Simulation summary

At the vdW-DF level, ordered Ta0.25Nb0.75Co2 (space group P3m1) (without spin polarization) (remark: doubtful: it includes the strain energy of another functional's geometry) shows an energy difference ΔE relative to the calculation started from ferromagnetic (FM) order of 2.98 meV per Co atom.

According to vdW-DF-cx, Co3Sn2S2 (space group R-3m) (no spin) (remark: doubtful: the smearing may have much effect on the result) has an energy difference ΔE relative to the calculation started from ferromagnetic (FM) order of 3.97 meV per Co atom.

At the DFT-PBE level, L11 PtCo (spins antiparallel between neighbouring (0001) planes) (remark: doubtful: it includes the strain energy of another functional's geometry) shows an energy difference ΔE relative to the calculation started from ferromagnetic (FM) order of 97.52 meV per Co atom.

At the DFT (r2SCAN) level, antiperovskite InCo3N (without spin polarization) (remark: doubtful: it includes the strain energy of another functional's geometry) shows an energy difference ΔE relative to the calculation started from ferromagnetic (FM) order of 208.8 meV per Co atom.

According to DFT-PBE, Co (space group Fm-3m) (spins alternating (111) planes) (remark: doubtful: it includes the strain energy of another functional's geometry) has an energy difference ΔE relative to the calculation started from ferromagnetic (FM) order of 185.2 meV per Co atom.

At the DFT-PBE level, Co2LaBaO6 (space group P4/mmm) (without spin polarization) (remark: doubtful: it includes the strain energy of another functional's geometry) shows an energy difference ΔE relative to the calculation started from ferromagnetic (FM) order of 287.6 meV per Co atom.

According to MS2, SnZnCo2 (space group P4/mmm) (without spin polarization) (remark: doubtful: it includes the strain energy of another functional's geometry) has an energy difference ΔE relative to the calculation started from ferromagnetic (FM) order of 94.52 meV per Co atom.

According to AM05, H4CoO2BrCl (space group Cm) (spins antiparallel between neighbouring (001) planes) (remark: doubtful: it includes the strain energy of another functional's geometry) has an energy difference ΔE relative to the calculation started from ferromagnetic (FM) order of 16.05 meV per Co atom.

According to DFT (r2SCAN), ordered Co2Si0.75Ge0.25 (space group Pm) (without spin polarization) (remark: doubtful: it includes the strain energy of another functional's geometry) has an energy difference ΔE relative to the calculation started from ferromagnetic (FM) order of 74.81 meV per Co atom.

According to PW91+U, SnCoAg2O4 (space group C2/m) (spins antiparallel between neighbouring (010) planes) (remark: doubtful: it includes the strain energy of another functional's geometry) has an energy difference ΔE relative to the calculation started from ferromagnetic (FM) order of -0.79 meV per Co atom.

At the LDA (VWN) level, cobalt aluminide (space group C2/m) (without spin polarization) (remark: doubtful: it includes the strain energy of another functional's geometry) shows an energy difference ΔE relative to the calculation started from ferromagnetic (FM) order of -5.48 meV per Co atom.

According to SCAN, Pd2Co3 (space group I4/mmm) (without spin polarization) (remark: doubtful: it includes the strain energy of another functional's geometry) has an energy difference ΔE relative to the calculation started from ferromagnetic (FM) order of 759.7 meV per Co atom.